DFT results

- a regular Si-Si bond near the interface of SiO2 on Si(001) (model 2), 1.9 Å into the Si from interface 1, at a site bonded to 2 O + 2 Si: HSE06 (remark: one site in one model) net spin moment (charge state +2) 0.00 μB, shortest distance across the vacancy, Si-Si (charge state +2) 2.68 Å
- gas-phase dissociation AlMe2(iBu)⁺ → AlMe(iBu)⁺ + CH3: ωB97M-V//ωB97X-D3(BJ) (remark: not checked against measurements) dissociation energy at 0 K 1.06 eV